{"compound": "NbSnSi4Ge6", "space_group": "C222", "method": "DFT (LDA)", "remark": "doubtful", "DOS within ~0.4 eV of EF [states/eV per atom]": 0.307}
{"compound": "Ge₅C₇", "space_group": "Cm", "method": "GFN1-xTB (tight binding)", "DOS within ~0.4 eV of EF [states/eV per atom]": 0.189}